Calculated properties

With r²SCAN+rVV10, we obtain for Cs2PtTe2S (C2/m) a magnetic moment per atom of 0.00 μB/atom.
With r²SCAN+rVV10, we obtain for MgCd4S5 (I-4) a magnetic moment per atom of 0.00 μB/atom.
Calculations on BaCaZn (P-3m1) with r²SCAN (remark: the magnetic order is undecided) yield a magnetic moment per atom of 0.06 μB/atom.
Calculations on Ta3Co4Si4 (Immm) with r²SCAN yield a magnetic moment per atom of 0.00 μB/atom.
With r²SCAN, we obtain for Hf7O13(CO3) (P21) a magnetic moment per atom of 0.00 μB/atom.
Calculations on WMoSe2S2 (Pmma) with r²SCAN+rVV10 yield a magnetic moment per atom of 0.00 μB/atom.
With r²SCANh, we obtain for Cs2Cd3OS3 (C2) a magnetic moment per atom of 0.00 μB/atom.
Calculations on NaBa2Sc2Os6Si6 (I4/mmm) with r²SCAN yield a magnetic moment per atom of 0.00 μB/atom.
With HSE06, we obtain for Y7Ta9O33 (Cm) a magnetic moment per atom of 0.00 μB/atom.
Calculations on Mg2Zn (P63/mmc) with r²SCAN yield a magnetic moment per atom of 0.00 μB/atom.
With r²SCAN, we obtain for AgCd2AlS4 (I-42m) a magnetic moment per atom of 0.00 μB/atom.
Calculations on Sr3Ni4 (P-3m1) with r²SCAN+rVV10 (remark: the magnetic order is undecided) yield a magnetic moment per atom of 0.06 μB/atom.
Calculations on YCu (Cmcm) with r²SCAN yield a magnetic moment per atom of 0.00 μB/atom.
With r²SCAN, we obtain for KRh2P2 (I4/mmm) a magnetic moment per atom of 0.00 μB/atom.
With r²SCAN+U, we obtain for Sr9Fe5WO21 (Cm) (remark: the magnetic order is undecided) a magnetic moment per atom of 0.33 μB/atom.
Calculations on Ca8Ni15SiO24(O2)8 (Pm) with r²SCANh (remark: the magnetic order is undecided) yield a magnetic moment per atom of 0.03 μB/atom.
With HSE06+D3, we obtain for BiTi6S13F (R3) a magnetic moment per atom of 0.00 μB/atom.
Calculations on TaNbAuC (R-3m) with r²SCAN yield a magnetic moment per atom of 0.00 μB/atom.
Calculations on CoNi3Si4 (Pm) with r²SCAN yield a magnetic moment per atom of 0.00 μB/atom.
With r²SCAN, we obtain for Nd7Ni6In2Sn (Amm2) (remark: 4f moments left out; the magnetic order is undecided) a magnetic moment per atom of 0.07 μB/atom.
With r²SCAN+rVV10, we obtain for CuHgAlTe3 (C2221) a magnetic moment per atom of 0.00 μB/atom.
With r²SCAN+D4, we obtain for Sc4Se3SCl4 (Pm) a magnetic moment per atom of 0.00 μB/atom.
With r²SCAN, we obtain for Cs5Ge3 (C2) (remark: the magnetic order is undecided) a magnetic moment per atom of 0.02 μB/atom.
Calculations on Li2HfCl6 (P-31m) with r²SCAN+rVV10 yield a magnetic moment per atom of 0.00 μB/atom.